DFT results

With LAK on r²SCAN geometries, we obtain for the 24 Zn atoms in a-InGaZnO4 obtained at a quenching rate of 270 K ps⁻¹ (undefected host, quenched structure no. 6) (remark: such values missed their lab check; a learned potential made the glass) a mean absolute ⁶⁷Zn NQCC (C_Q) over all Zn nuclei of 25.2 MHz, a site-averaged magnitude of the ⁶⁷Zn NMR quadrupolar coupling C_Q (19 sites with 4 O in the first coordination shell) of 24.5 MHz and a site-averaged magnitude of the ⁶⁷Zn NMR quadrupolar coupling C_Q (4 sites with 5 O in the first coordination shell) of 22.4 MHz.
Calculations on the reaction O-H* + RuCp2 → O-Ru(C5H5)* + CpH (RuCp2 = bis(cyclopentadienyl)ruthenium) at a full inhibitor layer of acetic acid (bound by AcOH + OH* → C2H3O2* + H2O; 3.4 per nm²) on amorphous SiO2 film surface with an areal OH density of 4.1/nm² (surface cell area 1.45 nm²) with rev-vdW-DF2//r²SCAN+rVV10 (remark: not checked against measurements; one patch of a glass that a learned potential made; the slab has a lower form) yield a ΔE, separated reactants → adsorbed products of 1.90 eV.
Calculations on the CH3O adsorbate on molybdenum (110) with ethylbenzene preadsorbed at an areal density of 1.7 nm⁻² (1.75 nm² cell, PhEt: ethylbenzene) with r²SCAN+rVV10//rev-vdW-DF2 (remark: the same calculation in rev-vdW-DF2 missed its lab check on clean surfaces; the search may have missed a lower arrangement of the layer; the clean surface's cell may differ in width) yield a change in adsorption energy relative to the clean surface (positive = weaker binding) of 0.23 eV.
Calculations on the etch step Cl2(g) → Cl (on a further Si) + Cl (on a further Si), with the surface's Si-Si and Si-Si parted (the first reaction of Cl2 near the Ge-Si back bond of (*Si)GeCl3) on (111) surface of silicon with one H atop every top-layer Si atom (1.15 nm² supercell) with r²SCAN+rVV10 yield a zero-point energy contribution to the activation energy from the adsorbed state of -0.01 eV, a zero-point correction to the apparent activation barrier, measured from the separated reactants of 0.01 eV, a ZPE correction to the adsorption energy before reaction of 0.02 eV and a ZPVE correction to ΔE_rxn (product relative to separated reactants) of 0.03 eV.